DFT-HSE06 predicts that orthorhombic Li2Hg2AlP3 (space group Imm2) has a theoretical Eg^dir of 1.11 eV.
DFT-HSE06 gives orthorhombic NbOCl2 (space group Fddd) a theoretical Eg^dir of 1.86 eV.
DFT-HSE06 gives CsNbS3 (space group P63mc) a theoretical Eg^dir of 1.14 eV.
DFT-HSE06 gives orthorhombic RbYCdSe3 (space group Cmcm) a theoretical Eg^dir of 3.00 eV.
DFT-HSE06 predicts that HgAu2O4 (space group I41/a) has a theoretical Eg^dir of 2.12 eV.
DFT-HSE06 gives hexagonal As2Kr (space group P63/mmc) a theoretical Eg^dir of 2.66 eV.
DFT-r2SCAN predicts that monoclinic LaBiSb2O8 (space group C2) has a theoretical Eg^dir of 3.49 eV.
DFT-HSE06 predicts that RbAgCd3Te4 (space group Cm) has a theoretical Eg^dir of 1.41 eV.